hexagonal Sb2Te (01-13) surface by r2SCAN+rVV10 -> work function 4.35 eV
CdHgTeS (space group Pna21, #33) by r2SCAN+rVV10 -> V/N 29.6 Å³ per atom
TaSc5N6 (space group C2/m, #12), S_i by r2SCAN (remark: with one N atom pushed out of its site) -> single-atom sulfur binding energy in the host -6.36 eV, lattice volume expansion due to a single sulfur interstitial 22.0 Å^3
GaHf2Ge (space group P21/m, #11) by r2SCAN -> net magnetization 0.00 μ_B/atom
CuTh2 (space group I4/mcm, #140) by r2SCAN -> formation energy -0.08 eV per atom
Zr21S8 (space group I4/m, #87) by r2SCAN -> formation energy -1.02 eV per atom
wurtz-kesterite ZnAg2SiS4 (010) surface by r2SCAN -> surface formation energy 0.28 J m-2
Fe3Ni2N (space group P4132) by r2SCAN -> net magnetization 1.57 μ_B/atom
Sn7Ti3O20 (space group Cmmm, #65) by an optimally tuned hybrid (PBE-based) -> tuned percentage of short-range HF exchange 24.2 %, spread of the WF selected for tuning 0.93 Å²
Ga3Zn2Tb2 (103) surface (space group Cmcm, #63) by r2SCAN -> work function 3.84 eV
AlNi6Ge (space group P4/mmm, #123) by r2SCAN -> density 8.53 g/cm3, energy above the convex hull of competing phases 0 meV per atom, atomisation energy per atom 4.76 eV per atom, density of states at the Fermi level 0.65 per eV per atom
Zn5Pt6Mn (100) surface (space group Cmmm, #65) by r2SCAN -> surface formation energy 1.81 J m-2